Within PBEsol, the (110) face of CsCl-type LaAg (8.0 Å thin film) is found to have a density of states within about 0.2 eV of the Fermi energy of 1.260 states/eV per atom.
Within PBEsol, AgCu2Zn3 (P4/mmm) is found to have a density of states within about 0.2 eV of the Fermi energy of 0.250 states/eV per atom.
Within PBEsol, a (10-10) film of Fe2Ge (about 11 Å thick) is found to have a density of states within about 0.2 eV of the Fermi energy of 0.807 states/eV per atom, a degree of spin polarisation around E_F of -56.97 % and a max. atomic spin moment m_s of 2.542 Bohr magnetons.
Within r2SCAN, the (11-20) surface of Pt3CuAl6 (P3m1) (6.3 Å film) (remark: doubtful) is found to have a density of states within about 0.2 eV of the Fermi energy of 0.380 states/eV per atom.
An ultrathin sheet of Ni2PTe2 (P63/mmc, No. 194) (3 layers thick) was studied in r2SCAN+D3(BJ), where its density of states within about 0.2 eV of the Fermi energy equals 0.499 states/eV per atom.
Within BEEF-vdW, the (101) face of Au3AgCu2 (P4/mmm, No. 123) (10.9 Å thin film) is found to have a density of states within about 0.2 eV of the Fermi energy of 0.303 states/eV per atom.
Within PBEsol, Pt2In3 (P-3m1, No. 164) is found to have a density of states within about 0.2 eV of the Fermi energy of 0.227 states/eV per atom.
The (110) face of Nb5Mo4Co (P4/mmm, No. 123) (4.5 Å thin film) was studied in HSE06 (remark: doubtful), where its density of states within about 0.2 eV of the Fermi energy equals 0.911 states/eV per atom.
Within PBEsol, the (001) face of VGe (P213, No. 198) (4.8 Å thin film) is found to have a density of states within about 0.2 eV of the Fermi energy of 0.767 states/eV per atom.
Within r2SCAN, the (001) face of In3Ga2Te5 (I4/mmm, No. 139) (15.0 Å thin film) is found to have a density of states within about 0.2 eV of the Fermi energy of 0.423 states/eV per atom.
Within PBEsol, the (110) surface of Co3Al (Fm-3m) (4.0 Å film) is found to have a density of states within about 0.2 eV of the Fermi energy of 1.182 states/eV per atom, a degree of spin polarisation around E_F of -55.24 % and a max. atomic spin moment m_s of 1.785 Bohr magnetons.
Within HISS, Fe4Pt (I4/m, No. 87) is found to have a density of states within about 0.2 eV of the Fermi energy of 0.383 states/eV per atom, a degree of spin polarisation around E_F of -51.83 % and a max. atomic spin moment m_s of 3.144 Bohr magnetons.
W5Mo (P4/mmm, No. 123) was studied in r2SCAN, where its density of states within about 0.2 eV of the Fermi energy equals 0.454 states/eV per atom.
Within HSE06, the (110) face of Ba5Zn4Ga (P4/mmm, No. 123) (11.3 Å thin film) is found to have a density of states within about 0.2 eV of the Fermi energy of 0.709 states/eV per atom.
The (100) face of TaV5C4 (C2/m, No. 12) (18.4 Å thin film) was studied in r2SCAN+SOC, where its density of states within about 0.2 eV of the Fermi energy equals 0.702 states/eV per atom.
Within HSE06, the (001) face of FePd3Cu (Cmcm, No. 63) (5.8 Å thin film) (remark: doubtful: the cells may be in different spin or electronic states, so their differences needn't come from the stated change) is found to have a density of states within about 0.2 eV of the Fermi energy of 0.239 states/eV per atom, a degree of spin polarisation around E_F of -29.30 % and a max. atomic spin moment m_s of 3.745 Bohr magnetons.
The (001) surface of Fe4Pt3Pd2 (C2/m) (15.3 Å film) was studied in TM, where its density of states within about 0.2 eV of the Fermi energy equals 0.771 states/eV per atom, its degree of spin polarisation around E_F equals -61.09 % and its max. atomic spin moment m_s equals 3.240 Bohr magnetons.
Within r2SCAN+rVV10, the (111) face of CrRh3 (Pm-3m, No. 221) (4.3 Å thin film) (remark: doubtful) is found to have a density of states within about 0.2 eV of the Fermi energy of 1.166 states/eV per atom, a degree of spin polarisation around E_F of 50.33 % and a max. atomic spin moment m_s of 3.246 Bohr magnetons.
Within WC, the (100) surface of Pt2AuAg8 (C2/m) (21.0 Å film) is found to have a density of states within about 0.2 eV of the Fermi energy of 0.343 states/eV per atom.
Within MS-B86bl, CrIrGa2 (Fm-3m) is found to have a density of states within about 0.2 eV of the Fermi energy of 0.421 states/eV per atom, an average Fermi velocity of 3.431 10⁵ m/s, a degree of spin polarisation around E_F of 47.14 % and a max. atomic spin moment m_s of 3.157 Bohr magnetons.
Within r2SCAN, a (100)-oriented slab of BaCaZn (around 14 Å in thickness, indices relative to the ordered structure's axes) is found to have a density of states within about 0.2 eV of the Fermi energy of 0.935 states/eV per atom.
The (100) face of BaAg2Al2 (P4/nmm, No. 129) (9.2 Å thin film) was studied in r2SCAN, where its density of states within about 0.2 eV of the Fermi energy equals 0.623 states/eV per atom.
The (001) face of MgScPt (Pnma, No. 62) (12.4 Å thin film) was studied in PBEsol, where its density of states within about 0.2 eV of the Fermi energy equals 0.665 states/eV per atom.
The (110) face of L21 YCu2In (9.2 Å thin film) was studied in r2SCAN (remark: doubtful: the cells may differ in a second way, such as a distortion that only some of them made, so their differences needn't come from the stated change), where its density of states within about 0.2 eV of the Fermi energy equals 0.535 states/eV per atom.
Within HSE06, the (100) face of Zr2AgAl2 (P4/mbm, No. 127) (16.6 Å thin film) is found to have a density of states within about 0.2 eV of the Fermi energy of 0.362 states/eV per atom.
The (110) surface of Nb5S2 (I4/mmm) (9.5 Å film) was studied in r2SCAN+rVV10, where its density of states within about 0.2 eV of the Fermi energy equals 0.699 states/eV per atom.
Within r2SCAN, a (10-10) film of ScPtSn (about 8 Å thick, with Cu for the outermost Pt) is found to have a density of states within about 0.2 eV of the Fermi energy of 0.874 states/eV per atom.
Within LDA, the (001) face of AuAl8 (I4/mmm, No. 139) (4.0 Å thin film) is found to have a density of states within about 0.2 eV of the Fermi energy of 0.518 states/eV per atom.
The (100) face of La4GaSb (C2/c, No. 15) (12.3 Å thin film) was studied in HSE06, where its density of states within about 0.2 eV of the Fermi energy equals 0.870 states/eV per atom.
Ca3ZnAl3Sn2 (P-62m) was studied in SCAN+rVV10, where its density of states within about 0.2 eV of the Fermi energy equals 0.372 states/eV per atom.
The (101) face of Ag4Al (I4/m, No. 87) (10.2 Å thin film) was studied in PBEsol (remark: doubtful), where its density of states within about 0.2 eV of the Fermi energy equals 0.343 states/eV per atom.
The (101) face of Ta5Nb4Pd (P4/mmm, No. 123) (12.8 Å thin film) was studied in PBEsol, where its density of states within about 0.2 eV of the Fermi energy equals 0.992 states/eV per atom.